DFT results

Compound & Space group & Case & Theory & Remark & Result \\
\hline
In₂GaAs₂Sb & I4̄m2, No. 119 & cadmium atom occupying an indium lattice site (CdIn), substituted fraction x = 1/10 & MS-PBEl & doubtful: it includes the strain energy of another functional's geometry & substitution energy E_sub 0.5 eV \\
CaNbB4 & P6/mmm & (11-20) surface, 7.7 Å film & HSE06 & - & workfunction 3.5 eV \\
niobium disulphide & P6̄m2, No. 187 & 2D sheet, 3 monolayers & v2-sregTM & - & density of states within about 0.2 eV of the Fermi energy 0.916 states/eV per atom \\
BaLa2Cu & P-3m1 & - & r2SCAN & - & computed VBM–CBM gap 0.0 eV \\
RuNi6Cu & P4/mmm & neutral Cu-on-Ru antisite, 32-atom cell & vdW-DF2 & - & density of states within about 0.4 eV of the Fermi energy 1.493 states/eV per atom; spin polarization ratio near the Fermi energy -13.39 %; highest spin moment of any atom 0.391 Bohr magnetons \\
MgLaY & I4mm, No. 107 & - & PET-MAD-S 1.6 (machine-learned potential) & - & Voigt–Reuss–Hill shear modulus 17.59 GPa; Young's modulus (Voigt–Reuss–Hill average) 44.96 GPa; elastic tensor component C11 46.60 GPa; elastic tensor component C12 23.63 GPa; elastic tensor component C13 30.28 GPa; elastic tensor component C33 42.43 GPa \\
Ca₂ZnNSb & P2₁/m, No. 11 & - & MACE-MPA-0 (machine-learned potential) & - & Voigt–Reuss–Hill shear modulus 24.83 GPa; Young's modulus (Voigt–Reuss–Hill average) 64.12 GPa; frequency of the highest optical mode at Γ in the computed cell 556.6 1/cm; Poisson's ratio (Voigt–Reuss–Hill average) 0.291; speed of sound (longitudinal, polycrystalline) 4.449 km/s; polycrystalline transverse sound velocity 2.414 km/s \\
Ti₃RhPt₂ & P4/mmm, No. 123 & - & r2SCAN & - & lattice parameter along the a axis 2.843 Å; c lattice constant 11.21 Å; density ρ 11.67 g/cm³; mean nearest-neighbour (NN) spacing 2.728 Å; shortest interatomic distance 2.679 Å \\
SrNi2In2 & C2/m & - & PBEsol & - & computed VBM–CBM gap 0.0 eV \\
In₅Al₂P₄Sb₃ & Cm, No. 8 & neutral antimony vacancy (VSb) (next to 4 In), 42 atoms per supercell & HSE06 & - & computed widest band gap in the vicinity of the Fermi level 0.382 eV; computed electronic gap between occupied and empty levels 0.000 eV \\
TaNbMoAl₉ & Cm, No. 8 & neutral aluminum vacancy (VAl) (next to 8 Al, 1 Mo and 3 Nb), 36 atoms per supercell & PBEsol & - & density of states within about 0.4 eV of the Fermi energy 0.271 states/eV per atom; total spin moment ms of the cell 0.000 Bohr magnetons; highest spin moment of any atom 0.000 Bohr magnetons \\
ordered BeGeP₀.₅As₁.₅ & C2, No. 5 & - & r2SCAN & - & Debye temperature (elastic) 450.2 K \\
W₂MoAl₈ & C2/m, No. 12 & mercury atom occupying an aluminum lattice site (HgAl) (next to 7 Al and 5 W), substituted fraction x = 1/24 & SevenNet-0 (machine-learned potential) & doubtful: it relaxed to a cell whose proportions differ from the given one's by over 8% & substitution energy E_sub 1.5 eV \\
Zr3Fe2Ir & P4/mmm & - & SOGGA & - & density of states within about 0.2 eV of the Fermi energy 0.642 states/eV per atom; spin polarization ratio near the Fermi energy 43.62 %; highest spin moment of any atom 0.965 Bohr magnetons \\
LuLaO2 & R-3m & (11-20) surface, 10.1 Å film & r2SCAN & - & computed VBM–CBM gap 0.0 eV \\
MgPd₃In₃ & R3̄m, No. 166 & neutral indium vacancy (VIn), 28-atom cell, μi = μi(pure element) & r2SCAN & doubtful & energy of formation 1.5 eV \\
TiMo₆ (100) surface & Fmmm, No. 69 & 7.8 Å thick layer & HSEsol & doubtful: it includes the strain energy of another functional's geometry & γ_surf 3.6 J/m² \\
MgZr2N & R3m & (11-20) surface, 8.2 Å film & HSE06 & doubtful: it includes the strain energy of another functional's geometry & γ_surf 1.7 J/m² \\
La₂Rh₂Au (100) surface & P4/mbm, No. 127 & 3.7 Å thick layer & SevenNet-l3i5 (machine-learned potential) & - & γ_surf 0.8 J/m² \\
Nb2W2CN3 & P3m1 & - & r2SCAN & - & lattice parameter along the a axis 2.923 Å; c lattice constant 22.88 Å \\
TiHf₂NbO₈ & P1, No. 1 & neutral hafnium vacancy (VHf) (site 2 of 2), 36 atoms per supercell & r2SCAN & - & density of states within about 0.4 eV of the Fermi energy 0.003 states/eV per atom; total spin moment ms of the cell 1 Bohr magnetons; highest spin moment of any atom 0.545 Bohr magnetons \\
CoPt₂Ni₃ (010) surface & Cm, No. 8 & 7.9 Å thick layer & HISS & doubtful: it includes the strain energy of another functional's geometry & γ_surf 1.9 J/m² \\
Hf₂ZrVN₄ (112̄0) surface & R3m, No. 160 & 6.3 Å thick layer & vdW-DF-cx & - & computed VBM–CBM gap 0.0 eV \\
Pd7Au6Sn3 & P4/mmm & - & MGGAC & - & density of states within about 0.4 eV of the Fermi energy 0.344 states/eV per atom \\